Computed values

Calculations on iron disilicide(101) surface in P4/mmm, no. 123 (4.8 Å slab) with r2SCAN meta-GGA yield a density of states within about 0.2 eV of the Fermi level of 0.417 states/eV per atom. Calculations on Sc6Ge2PTe3(010) surface in C2/m, no. 12 (11.8 Å slab) with r2SCAN meta-GGA yield a density of states within about 0.2 eV of the Fermi level of 0.381 states/eV per atom. Calculations on Sr2MgZn in Fm-3m, no. 225 with TM yield a density of states within about 0.2 eV of the Fermi level of 0.811 states/eV per atom and a mean Fermi velocity of 4.672 10⁵ m/s. With DFT-LDA, we obtain for a (0001) surface slab of Ti6Al2O (thickness ≈ 9 Å, indices referred to the ordered cell, Hf substituted for the outermost Ti) a density of states within about 0.2 eV of the Fermi level of 1.117 states/eV per atom. With SOGGA, we obtain for TaPt2Se3Te3 in Cm, no. 8 a density of states within about 0.2 eV of the Fermi level of 0.498 states/eV per atom. With HSE06 hybrid DFT, we obtain for the (010) surface of TiNb2Mo3 in Cmm2 (9.0 Å film) a density of states within about 0.2 eV of the Fermi level of 0.935 states/eV per atom. Calculations on Nb5W4Mo in P4/mmm with HISS yield a density of states within about 0.2 eV of the Fermi level of 0.646 states/eV per atom. Calculations on nickel monoboride(001) surface in Cmcm, no. 63 (7.4 Å slab) with r2SCAN meta-GGA yield a density of states within about 0.2 eV of the Fermi level of 0.323 states/eV per atom. Calculations on the (010) surface of MnFe3Co in Cm (7.9 Å film) with HSE06 hybrid DFT yield a density of states within about 0.2 eV of the Fermi level of 0.335 states/eV per atom, a spin polarisation near the Fermi level of -40.00 % and a largest spin moment on one atom of 3.870 μB. With DFT (PBEsol), we obtain for Y4N3(100) surface in I4/mmm, no. 139 (12.2 Å slab) a density of states within about 0.2 eV of the Fermi level of 0.322 states/eV per atom. With DFT-LDA, we obtain for Pb2CdSnTe4(110) surface in P4mm, no. 99 (15.8 Å slab) a density of states within about 0.2 eV of the Fermi level of 0.103 states/eV per atom. With r2SCAN meta-GGA, we obtain for La9Ga4(101) surface in I4/m, no. 87 (14.0 Å slab) a density of states within about 0.2 eV of the Fermi level of 1.058 states/eV per atom. With DFT (PBEsol), we obtain for Nb4W5(100) surface in I4/mmm, no. 139 (14.4 Å slab) a density of states within about 0.2 eV of the Fermi level of 0.827 states/eV per atom. With HSE06 hybrid DFT, we obtain for a (10-10) surface slab of Mg5Bi (thickness ≈ 8 Å, indexed as {11-20} in the underlying hexagonal cell, In substituted for the outermost Mg) (remark: doubtful) a density of states within about 0.2 eV of the Fermi level of 0.302 states/eV per atom. With LDA (VWN), we obtain for Ti2NbZn(100) surface in I4/mmm, no. 139 (7.9 Å slab) a density of states within about 0.2 eV of the Fermi level of 1.375 states/eV per atom. Calculations on MgVRu2(110) surface in P4/mmm, no. 123 (8.4 Å slab) with r2SCAN meta-GGA yield a density of states within about 0.2 eV of the Fermi level of 0.760 states/eV per atom. Calculations on Ag3Cu4 in R-3m, no. 166 with r2SCAN+SOC yield a density of states within about 0.2 eV of the Fermi level of 0.273 states/eV per atom. Calculations on SrNi4P2(110) surface in Cmmm, no. 65 (14.9 Å slab) with WC yield a density of states within about 0.2 eV of the Fermi level of 0.844 states/eV per atom. With DFT-LDA, we obtain for Fe3Ni7(110) surface in C2/m, no. 12 (13.4 Å slab) a density of states within about 0.2 eV of the Fermi level of 0.982 states/eV per atom, a spin polarisation near the Fermi level of -62.96 % and a largest spin moment on one atom of 3.081 μB. With DFT (PBEsol), we obtain for a (010) film of Au6Ag5Sn (about 9 Å thick ({11-20} on the underlying hexagonal axes)) a density of states within about 0.2 eV of the Fermi level of 0.321 states/eV per atom. Calculations on IrF4 in Fdd2 with DFT-LDA yield a density of states within about 0.2 eV of the Fermi level of 0.935 states/eV per atom. Calculations on WCo4Al(10-10) surface in P-3m1, no. 164 (12.0 Å slab) with r2SCAN meta-GGA yield a density of states within about 0.2 eV of the Fermi level of 0.834 states/eV per atom, a spin polarisation near the Fermi level of -35.77 % and a largest spin moment on one atom of 1.975 μB. With HISS, we obtain for NbV6Mo2(100) surface in C2/m, no. 12 (9.1 Å slab) a density of states within about 0.2 eV of the Fermi level of 0.730 states/eV per atom. With DFT (PBEsol), we obtain for LaPt2PdSi2(11-20) surface in P-3m1, no. 164 (10.5 Å slab) a density of states within about 0.2 eV of the Fermi level of 0.491 states/eV per atom. Calculations on Hf2AlSi2(100) surface in Immm, no. 71 (3.8 Å slab) with HISS (remark: doubtful: the cells may differ in a second way, such as a distortion that only some of them made, so their differences needn't come from the stated change) yield a density of states within about 0.2 eV of the Fermi level of 0.492 states/eV per atom. Calculations on BaSc2As2 in I4/mmm, no. 139 with r2SCAN meta-GGA yield a density of states within about 0.2 eV of the Fermi level of 0.949 states/eV per atom. With DFT (PBEsol), we obtain for the (110) surface of CrNi5Zn4 in P4/mmm (3.6 Å film) a density of states within about 0.2 eV of the Fermi level of 0.911 states/eV per atom. Calculations on Y5CS5(100) surface in C2/m, no. 12 (11.5 Å slab) with r2SCAN+rVV10 yield a density of states within about 0.2 eV of the Fermi level of 0.212 states/eV per atom. With TM, we obtain for NbNi2Al3(110) surface in P4/mmm, no. 123 (4.0 Å slab) a density of states within about 0.2 eV of the Fermi level of 0.595 states/eV per atom. Calculations on Pd4Sn in Fdd2, no. 43 with DFT (PBEsol) yield a density of states within about 0.2 eV of the Fermi level of 0.543 states/eV per atom. With vdW-DF2, we obtain for Zr2Pt2Ga in C2/c, no. 15 a density of states within about 0.2 eV of the Fermi level of 0.792 states/eV per atom. Calculations on WPtNi2(100) surface in I-4m2, no. 119 (3.6 Å slab) with DFT (PBEsol) yield a density of states within about 0.2 eV of the Fermi level of 0.924 states/eV per atom.